[r2SCAN] rubidium monofluorophosphate in Pnma (remark: without LO-TO splitting): highest zone-center phonon = 1202 cm⁻¹
[r2SCAN] AgHg2GaS4 in I-42m: isochoric specific heat at 298 K = 0.262 J/(g K)
[r2SCAN+rVV10] Ba3GeS5 in Pnma: energy above hull = 0.0 meV/atom, cohesive energy = 4.81 eV/atom, density = 4.34 g/cm³; vs measured: density 4.329 g/cm³ (orthorhombic, single crystal, calculated from lattice parameters, X-ray)
[HSE06 + SOC] double perovskite NaLaMgWO6 in C2/m, mobile electrons: Seebeck coefficient at 900 K (doping 1e+18 per cm³) = -719 μV/K, Seebeck coefficient at 900 K (doping 1e+19 per cm³) = -521 μV/K, Seebeck coefficient at 900 K (doping 1e+20 per cm³) = -324 μV/K, Seebeck coefficient at 900 K (doping 1e+21 per cm³) = -142 μV/K
[r2SCAN+rVV10] chalcostibite copper antimony disulfide: mean phonon frequency (Cu) = 121 cm-1, mean phonon frequency (Sb) = 107 cm-1, mean phonon frequency (S) = 243 cm-1
[r2SCAN] Sr3Ga3Ge2NbO14 in P321: volume = 14 Å³ per atom
[r2SCAN+rVV10] KSmS2 in R-3m: highest phonon frequency = 298 cm-1, highest longitudinal phonon frequency at gamma = 298 cm-1, mean phonon frequency = 168 cm-1, Debye temperature of the mean phonon frequency = 323 K, widest phonon gap = 0 cm-1, zero point energy = 31.3 meV/atom
[r2SCAN] ZnBeGe2N4 in I-4, T/K = 300: lattice thermal conductivity (a) = 47 W/(m K), lattice thermal conductivity (b) = 47 W/(m K), lattice thermal conductivity (c) = 58 W/(m K)
[r2SCAN] CeS2 in Pnma, at 300 K: cubic forces at classical thermal displacements percent of harmonic = 17, four phonon percent of heat carrying phonons scattering = 4, tunnelling percent of conductivity = 7
[r2SCAN+U] vanadium dioxide in Pnma: vibrational free energy (50 K) = 77 meV/atom, vibrational free energy (100 K) = 75 meV/atom, vibrational free energy (200 K) = 68 meV/atom, vibrational free energy (298 K) = 54 meV/atom, vibrational free energy (600 K) = -24 meV/atom, vibrational free energy (1000 K) = -181 meV/atom
[r2SCAN] Sr3Ta4O12F2 in R-3m: percent change of axes for 1 percent of volume (a) = 0.34, percent change of axes for 1 percent of volume (c) = 0.32
[r2SCAN + SOC] pyrochlore yttrium dititanate, mobile electrons: Seebeck coefficient at 600 K (doping 1e+18 per cm³) = -731 μV/K, Seebeck coefficient at 600 K (doping 1e+19 per cm³) = -534 μV/K, Seebeck coefficient at 600 K (doping 1e+20 per cm³) = -342 μV/K, Seebeck coefficient at 600 K (doping 1e+21 per cm³) = -185 μV/K